DFT results

Crystal & Symmetry & Case & Method & Remark & Result \\
\hline
wurtzite-structure Al$_{0.67}$Sc$_{0.33}$N with 16.7% of its cation sites occupied by Y & - & (0001) film at +2% biaxial strain, one quasi-random Al24Sc16Y8N48 cell, uniform polarization reversal through the layered hexagonal structure & HSE06 on r²SCAN+rVV10 geometries & not checked against measurements & switching barrier 93.0 meV per formula unit \\
product-side complex on the gas-phase ligand-exchange pathway from RhCl(CO)$_2$ + In(CH$_3$)$_3$ to Rh(CH$_3$)(CO)$_2$ + In(CH$_3$)$_2$Cl & - & singlet & PBE0-D3(BJ)//ωB97X-D3(BJ) & not checked against measurements & enthalpy at 298 K relative to the separated reactants -168.1 kJ/mol \\
dangling bond of Si3≡Si• type near the Si(001)/HfO$_2$ interface & - & 0.7 Å into the Si from interface 2, the lower (001) face of Si against HfO2, total charge 0, reaction: Si-H → H in one of that atom's back bonds & HISS & one path at one site in one model; the same calculation in HSE06 missed its lab check & forward barrier 1.43 eV \\
C & Fd-3m & Be on C's site next to Sn on C's site, charge 0, atom: Be with 6 C at 1.66 to 1.89 Å and 1 Sn at 2.06 Å, part of the defect & r²SCAN ΔSCF & such values missed their lab check, which had only other elements; one k-point can split like atoms by about 0.3 eV & core-level Be 1s binding-energy shift (relative to Be on C's site at charge -2) 7.13 eV \\
fluorinated monoclinic HfO2(-111), with 18.3 F per nm² & - & one impact of a neutral 75 eV Ar atom, incident along the normal, aimed at a point 0.1 Å from the highest Hf atom, on a line that passes 0.54 Å from F 1.8 Å above the top and 0.10 Å from Hf at the top, slab at 0 K, at the moment of the greatest force on the projectile & r²SCAN molecular dynamics & one trajectory, not a mean & force on the projectile 53.4 eV/Å; distance from the projectile to the nearest F atom 1.24 Å; depth of the projectile (below the host's highest atom, negative above it) -2.63 Å; kinetic energy of the projectile 45.13 eV \\
originally bare (1-102) face of alpha-Al$_2$O$_3$ with 1.6 oxygen atoms removed per square nanometer and 2 Cl put in place of each & - & 1.22 nm² cell & r²SCAN+rVV10 & a rebuilt layer, which a real surface needn't reach; from a provisional projection & mean Cl-Al ICOHP (added Cl bonded to 1 Al) -7.02 eV; mean Cl-Al bond order ICOBI (added Cl bonded to 1 Al) 0.80 \\
inward diffusion of O at the Ni-terminated δ-Ni2Si(100) surface & - & axes b < a < c, 1.9 O atoms/nm², from its most stable site on the surface to that up to 2.15 Å deep & r²SCAN+rVV10 on rescaled rev-vdW-DF2 geometries & not checked against measurements & overall barrier (without zero-point energy) 2.73 eV \\
a-InGaZnO (In:Ga:Zn = 1:4:1) & - & In atom (with a share of the trapped electrons; neighbours O at 2.25, 2.26, 2.28 and 2.28 Å; nearest metal Ga at 2.93 Å; 4.62 Å from the defect) at interstitial H (charge -1; as a hydroxyl; nearest metals Ga at 2.4 Å, In at 2.7 Å, Ga at 3.0 Å, Ga at 3.3 Å and Ga at 3.4 Å) & r²SCAN ΔSCF & not checked against measurements; a learned potential made the glass; metals trap two of the electrons, and in HSE06 such forms are almost never as stable as charge +1; includes a lasting rearrangement of the glass; without the cell's charged background, about 0.2 eV higher per unit of positive charge & core-level In 3d binding-energy shift (relative to its element's mean in the defect-free film) -0.21 eV \\